Compound  Symmetry  Functional  Result
IrBiTe  Pca2₁  DFT (r2SCAN)  electron effective mass for density of states calculations 1.83 m₀; r2SCAN conduction-band effective mass in the lightest direction 0.87 m₀; effective mass m* of electrons along the axis of largest mass from the r²SCAN meta-GGA 1.15 m₀; interband spacing to the next-higher band at the electron band edge 0.26 eV; density of states effective mass of holes m_dh 1.39 m₀; minimum eigenvalue of the hole effective-mass tensor 0.23 m₀
In₂IBr  Pmma  DFT (r2SCAN)  electron effective mass for density of states calculations 0.44 m₀; effective electron mass m_n* in the direction of lowest mass 0.17 m₀; largest principal value of the conduction-band effective mass tensor 0.47 m₀; interband spacing to the next-higher band at the electron band edge 0.92 eV; density of states effective mass of holes m_dh 0.85 m₀; minimum eigenvalue of the hole effective-mass tensor 0.12 m₀
beta-zirconium nitride iodide  -  DFT (r2SCAN)  electron effective mass for density of states calculations 2.76 m₀; r2SCAN conduction-band effective mass in the lightest direction 0.56 m₀; largest principal value of the conduction-band effective mass tensor 30.38 m₀; interband spacing to the next-higher band at the electron band edge 1.26 eV; density of states effective mass of holes m_dh 1.51 m₀; minimum eigenvalue of the hole effective-mass tensor 0.62 m₀
CuZnSn3P5  C2  r2SCAN+rVV10  electron effective mass for density of states calculations 0.07 m₀; effective electron mass m_n* in the direction of lowest mass 0.07 m₀; largest principal value of the conduction-band effective mass tensor 0.09 m₀; interband spacing to the next-higher band at the electron band edge 0.45 eV; density of states effective mass of holes m_dh 0.75 m₀; minimum eigenvalue of the hole effective-mass tensor 0.18 m₀
Al₃SiCN₃  Pmn2₁  r2SCAN+D4  electron effective mass for density of states calculations 1.47 m₀; closest approach in energy of the next band to the lowest conduction band in the vicinity of the CBM 0.00 eV; effective electron mass m_n* in the direction of lowest mass 0.45 m₀; largest principal value of the conduction-band effective mass tensor 0.58 m₀; interband spacing to the next-higher band at the electron band edge 1.43 eV; density of states effective mass of holes m_dh 1.73 m₀
LiPbO(OH)  P4/nmm  DFT (r2SCAN)  electron effective mass for density of states calculations 2.21 m₀; effective electron mass m_n* in the direction of lowest mass 0.27 m₀; largest principal value of the conduction-band effective mass tensor 28.49 m₀; interband spacing to the next-higher band at the electron band edge 0.52 eV; density of states effective mass of holes m_dh 3.33 m₀; minimum eigenvalue of the hole effective-mass tensor 0.49 m₀
AlInCdTe₄  I-4  r2SCAN+rVV10  electron effective mass for density of states calculations 0.52 m₀; effective electron mass m_n* in the direction of lowest mass 0.44 m₀; largest principal value of the conduction-band effective mass tensor 0.74 m₀; interband spacing to the next-higher band at the electron band edge 0.64 eV; density of states effective mass of holes m_dh 2.08 m₀; minimum eigenvalue of the hole effective-mass tensor 0.66 m₀
CdGe₂O₅  P-1  DFT (r2SCAN)  electron effective mass for density of states calculations 0.27 m₀; effective electron mass m_n* in the direction of lowest mass 0.25 m₀; largest principal value of the conduction-band effective mass tensor 0.29 m₀; interband spacing to the next-higher band at the electron band edge 3.53 eV; density of states effective mass of holes m_dh 7.14 m₀; minimum eigenvalue of the hole effective-mass tensor 2.86 m₀
LaBiOS2  P4/nmm  r2SCAN+rVV10  electron effective mass for density of states calculations 1.15 m₀; effective electron mass m_n* in the direction of lowest mass 0.14 m₀; largest principal value of the conduction-band effective mass tensor 11.47 m₀; interband spacing to the next-higher band at the electron band edge 0.12 eV; density of states effective mass of holes m_dh 1.17 m₀; minimum eigenvalue of the hole effective-mass tensor 0.16 m₀
GaInS₃  R3m  r2SCAN+rVV10  electron effective mass for density of states calculations 0.19 m₀; effective electron mass m_n* in the direction of lowest mass 0.19 m₀; largest principal value of the conduction-band effective mass tensor 0.20 m₀; interband spacing to the next-higher band at the electron band edge 1.80 eV; density of states effective mass of holes m_dh 5.96 m₀; minimum eigenvalue of the hole effective-mass tensor 0.89 m₀
Al₂CaSiO₆  P2₁/c  DFT (r2SCAN)  electron effective mass for density of states calculations 0.45 m₀; effective electron mass m_n* in the direction of lowest mass 0.42 m₀; largest principal value of the conduction-band effective mass tensor 0.49 m₀; interband spacing to the next-higher band at the electron band edge 1.57 eV; density of states effective mass of holes m_dh 10.44 m₀; minimum eigenvalue of the hole effective-mass tensor 3.59 m₀
BiLi₇O₆  R3  DFT (r2SCAN)  electron effective mass for density of states calculations 0.81 m₀; effective electron mass m_n* in the direction of lowest mass 0.72 m₀; largest principal value of the conduction-band effective mass tensor 0.94 m₀; interband spacing to the next-higher band at the electron band edge 4.63 eV; density of states effective mass of holes m_dh 18.41 m₀; minimum eigenvalue of the hole effective-mass tensor 5.79 m₀
rhombohedral LaFeO3  R-3c  r2SCAN+U  electron effective mass for density of states calculations 25.68 m₀; closest approach in energy of the next band to the lowest conduction band in the vicinity of the CBM 0.03 eV; effective electron mass m_n* in the direction of lowest mass 14.77 m₀; largest principal value of the conduction-band effective mass tensor 19.19 m₀; interband spacing to the next-higher band at the electron band edge 0.06 eV; density of states effective mass of holes m_dh 3.49 m₀
octalithium plumbate  R-3  DFT (r2SCAN)  electron effective mass for density of states calculations 0.75 m₀; effective electron mass m_n* in the direction of lowest mass 0.69 m₀; largest principal value of the conduction-band effective mass tensor 0.83 m₀; interband spacing to the next-higher band at the electron band edge 4.85 eV; density of states effective mass of holes m_dh 10.04 m₀; minimum eigenvalue of the hole effective-mass tensor 1.98 m₀
CdCaO₂  R-3m  DFT (r2SCAN)  electron effective mass for density of states calculations 0.32 m₀; effective electron mass m_n* in the direction of lowest mass 0.32 m₀; largest principal value of the conduction-band effective mass tensor 0.32 m₀; interband spacing to the next-higher band at the electron band edge 4.41 eV; density of states effective mass of holes m_dh 2.60 m₀; minimum eigenvalue of the hole effective-mass tensor 0.92 m₀
TaO₂I  Cmcm  DFT (r2SCAN)  electron effective mass for density of states calculations 1.24 m₀; effective electron mass m_n* in the direction of lowest mass 0.27 m₀; interband spacing to the next-higher band at the electron band edge 0.38 eV; density of states effective mass of holes m_dh 1.69 m₀; minimum eigenvalue of the hole effective-mass tensor 0.44 m₀; maximum eigenvalue of the hole effective-mass tensor 2.14 m₀